First-principles data

According to r2SCAN with a full core hole, an O atom (neighbours Ga at 1.82 Å (which has 4 O), Zn at 1.95 Å (4 O), In at 2.09 Å (3 O); 2.6 Å from the defect) at an O vacancy (charge 0; the missing O was bonded to 1 In and 3 Zn; nearest metals In at 1.4 Å, Zn at 1.7 Å, Zn at 2.1 Å, Zn at 2.4 Å and Ga at 3.7 Å) in amorphous InGaZnO4 quenched at 270 K/ps (remark: such values missed their lab check; a learned potential made the glass) has a shift of the onset of the O K-edge absorption (relative to the same atom without the defect) of 0.12 eV and a shift of the centroid of the O K-edge absorption (relative to the same atom without the defect) of 0.04 eV.